DFT results

Formula	Symmetry	System	Method	Remark	Result
Ca4YSe5 (100)	I4/m, no. 87	t_film = 9.2 Å	PBEsol	-	E_vac − EF 2.52 eV
La5CS4	-	(110)-oriented slab, approximately 13 Å thick, {210} in cubic notation, with cerium replacing the outermost lanthanum	r2SCAN	-	E_vac − EF 2.43 eV
VOF2	Imm2, no. 44	-	LDA+U	-	max. atomic spin moment ms 1.063 μB
LaPt2Zn2	P2/m, no. 10	Mg(Zn) center, substitution level 1/12	r2SCAN	-	cell length a 4.159 Å; unit cell dimension b 4.165 Å; c-axis length 5.686 Å; average distance from the dopant site to its 4 nearest neighbors 2.612 Å; relative change in mean atomic volume 0.578 %
LiBa5Nb4O15	R-3m, no. 166	V(Nb)^{0} center (6-fold site), 25-atom supercell, referenced to the pure elements	PBEsol	-	defect formation energy 14.36 eV
Ru6IrAg	P4/mmm, no. 123	-	BLYP	-	N(E) within ~0.4 eV of EF 1.208 states/eV per atom
Y2CrMnO6	P2_1/c, no. 14	-	vdW-DF2	not the ground state	max. atomic spin moment ms 3.538 μB
WV2O6	P42/mnm	Sn substituting for V, 1 in 8	r2SCAN	-	cell length a 4.641 Å; c-axis length 8.952 Å; average distance from the dopant site to its 6 nearest neighbors 2.047 Å; relative change in mean atomic volume 1.813 %
CeSnBi2	C2/m, no. 12	-	PBEsol	-	cell length a 6.892 Å; unit cell dimension b 6.919 Å; c-axis length 4.606 Å; ρ 10.23 g/cm³; mean nearest-neighbour (NN) spacing 3.353 Å; average distance from Ce to its 12 nearest neighbors 3.389 Å
PdIn2	I4/mcm, no. 140	Pd(i)^{0} center, 24-site supercell, μ_In at the In-rich limit	PET-MAD-S 1.6 (machine-learned potential)	-	defect formation energy 1.39 eV
Ca2MnI6	P-31m	sheet, 1 layer	BLYP+SOC	-	max. atomic spin moment ms 4.317 μB; maximum absolute local orbital moment 0.030 μB
YTaAl (100)	P4/nmm, no. 129	t_film = 8.1 Å	r2SCAN	-	N(E) within ~0.2 eV of EF 0.974 states/eV per atom
InGa5Al2N8	C222, no. 21	P(N) center (next to 1 Al, 2 Ga and 1 In), substitution level 1/16	MACE-MPA-0 (machine-learned potential)	-	substitutional energy 2.18 eV
MnTiF6 (001)	Fm-3m, no. 225	t_film = 11.9 Å	HSE06	-	magnetic moment per atom 0.62 μB/atom
NiPo (10-10)	P6_3/mmc, no. 194	t_film = 7.2 Å	v2-sregTM	-	E_vac − EF 4.25 eV
HfRh4Zn2Si	P4/mmm	Sb substituting for Si, 1 in 4	r2SCAN	-	N(E) within ~0.4 eV of EF 0.265 states/eV per atom